First-principles data

p(2×2)-O/Pt(111) (0.25 ML, fcc hollow), Ru atom (in C9H9O3Ru; bonded to 7 C, and to Pt of the surface) of the adsorbed product of the step Ru(dmbd)(CO)3 → C9H9O3Ru* + H* (Ru(dmbd)(CO)3 dissociates at a C-H bond of one of the diene's methyls; dmbd = 2,3-dimethylbutadiene), areal coverage of 0.94 per square nanometer; r2SCAN ΔSCF on r2SCAN+rVV10 geometries (remark: its lab check passed, but had no case like this; the program warned about the relaxation's electronic state; its calibration, in a metal, may not carry over; the product may have lower forms; less sure for a transition metal in a compound); Ru 3d5/2 core-level binding energy relative to E<sub>F</sub> (calibrated against one experimental peak): 280.51 eV
process HF + Zr(OH)(OSiH<sub>3</sub>)<sub>3</sub> → SiH<sub>3</sub>(OH) + ZrF(OH)(OSiH<sub>3</sub>)<sub>2</sub> in the aqueous phase, non-ionized species at 1 mol·L⁻¹ in pure water, solvent not modeled explicitly; PBE0-D3(BJ)/SMD//B3LYP-D4 (remark: checked against only a few measurements; the continuum hydrates HF too weakly); reaction free energy at 25 °C: -33.3 kJ/mol
reaction Rh(CH2CHCHCH2)(Cp)* → Rh(CH2CHCHCH)(Cp)* + H* on Rh(111); harmonic transition-state theory on r2SCAN+rVV10//rev-vdW-DF2 (remark: the same calculation in rev-vdW-DF2 missed its lab check on barriers; an adsorbate's ring lies on the surface, and has nearly left its metal; DFT didn't follow the whole path; the slab's lower magnetic state isn't used); log10 of the forward rate coefficient in s⁻¹ at 200 °C: 8.3; log10 of the forward rate coefficient in s⁻¹ at 300 °C: 9.0; log10 of the forward rate coefficient in s⁻¹ at 400 °C: 9.6
pristine Mo(110), surface Mo atom (bonded to H and 10 Mo; level with the adsorbate-free surface's top heavy atom; one of 2 alike) beside reacted SiH2(NEt2)2 (split into C8H21N2Si (on Mo) and H (on Mo)), areal coverage of 0.65 per square nanometer; RPBE ΔSCF on r2SCAN+rVV10 geometries (remark: its lab check passed, but had no case like this; other products may be lower); Mo 3d5/2 core-level binding energy relative to E<sub>F</sub> (calibrated against one experimental peak): 227.66 eV; ΔBE(Mo 3d5/2) vs. the substrate peak: -0.24 eV
Ti(CH<sub>3</sub>)Cl<sub>3</sub>* → Ti(CH<sub>2</sub>)Cl<sub>3</sub>* + H* on Si-terminated C54-TiSi<sub>2</sub>(111) with 5.9 I/nm² preadsorbed, supercell area of 1.36 nm²; rev-vdW-DF2 (remark: this method missed its lab check on clean surfaces' barriers; the layer has a lower arrangement that the search missed; the surface itself rearranges); transition-state level on the energy profile, with the gas-phase reactant as zero: 1.31 eV
interstitial O in amorphous In-Ga-Zn oxide (In:Ga:Zn = 1:3:2), at a site where it rests at charge 0 as a peroxide ion, with O bonded to Ga at 1.88 Å, Zn at 2.05 Å, and O bonded to Zn at 2.13 Å, In at 2.21 Å, Fermi level at the conduction band minimum, against ½O2; r2SCAN (remark: a learned potential made the glass; not checked against measurements, and a related check on crystals missed; one site in one model; includes a lasting rearrangement of the glass); energy of formation for charge state 0: 0.66 eV; energy of formation for charge state -2: -1.17 eV
RuSi (space group Pm-3m), dissolved Ni, chemical potentials bounded by the elemental phases or spontaneous vacancy formation, competing compounds not considered; r2SCAN (remark: not checked against measurements); Ru-rich equilibrium activation enthalpy of interstitial diffusion, with its most stable site as the zero of energy: 5.57 eV; Si-rich equilibrium activation enthalpy of interstitial diffusion, with its most stable site as the zero of energy: 5.76 eV
C on O's site with added H near the interface of amorphous SiO2 on amorphous InGaZnO4 (model 2), 1.9 Å into the amorphous InGaZnO4 from interface 1; TASK (remark: one site in one model; one charge is only metastable; the passivant doesn't stay bonded at the defect; includes a wider rearrangement of the stack; an unsure charge correction; its depth differs with its charge; the same calculation in HSE06 missed its lab check); defect level (+5/+4) above E<sub>V</sub> of a-InGaZnO<sub>4</sub>: 3.91 eV